First-principles data

rev-vdW-DF2 predicts that CH3CH(CH3)NCCH3* → CH3CH(CH3)NCCH2* + H* on Al/Ni-terminated NiAl(110) (remark: not checked against measurements) has a reaction energy (each species adsorbed separately) of 0.32 eV.

PBEsol ΔSCF on r²SCAN+rVV10 geometries gives an O atom (bonded to H and C) of intact adsorbed HCOOH on bare Ge(100) slab with p(2×2) dimer buckling (coverage 0.78 × 10¹⁴ cm⁻²) (remark: less sure, as electrons probably drifted into a level that the hole pulls down) a core-level O 1s binding energy (from the vacuum level of the adsorbate-free surface, calibrated to one measured line) of 538.94 eV.

r2SCAN meta-GGA gives Cl interstitial in amorphous In-Ga-Zn-O (In:Ga:Zn = 2:3:1) (site-averaged, Fermi level at the conduction band minimum (n-type limit), ½Cl2 reference) (remark: a learned potential made the glass; not checked against measurements) a formation energy (charge -1) of -0.72 eV.

ωB97M-V//ωB97X-D3(BJ) gives the gas-phase dissociative ionization e⁻ + TiCp2Cl → TiCpCl⁺ + Cp + 2 e⁻ (remark: not checked against measurements) a thermochemical threshold energy at 0 K of 10.36 eV.